Q: What does DFT-r2SCAN give for an O atom (bonded to 1 Ga and 2 Zn; 3.96 Å from the defect) at an O vacancy with one H 4.1 Å away (charge +1; as H on metal; the missing O was bonded to 2 Ga and 1 Zn; the metals nearest to the vacant site are Zn at 2.0 Å, Ga at 2.5 Å, Ga at 3.3 Å, In at 3.6 Å and In at 3.7 Å) in low-density amorphous structure of InGaZnO₄ at 4.75 grams per cubic centimetre (remark: such values missed their lab check; a learned potential made the glass; includes a lasting rearrangement of the glass)?
A: The ¹⁷O quadrupolar coupling constant C_Q is 4.92 MHz and the electric-field-gradient (EFG) asymmetry η is 0.83.